First-principles data

formula  case  theory  remark  ionization energy [eV]
titanium disulphide (TiS$_2$)  two-dimensional crystal  r²SCAN  -  6.12
indium(II) sulfide (InS)  two-dimensional crystal  PBE+D3(BJ)+SOC  -  6.41
GaSe  sheet  PBEsol  -  5.87
InGaSe2  sheet  PBEsol  doubtful  6.07
Sc2BiSbSe4Te2  sheet, -2% biaxial strain in its plane  WC  doubtful  4.23
Sc4S3Se3  sheet  PBEsol  -  6.58
magnesium diiodide (MgI$_2$)  two-dimensional crystal  r²SCAN  -  6.77
cadmium diiodide (CdI$_2$)  two-dimensional crystal, -0.8% biaxial strain in its plane  HSE06  -  6.88